* Hf4N2O5 in I4cm: HSE06 hybrid DFT electron effective mass m* 0.78 mₑ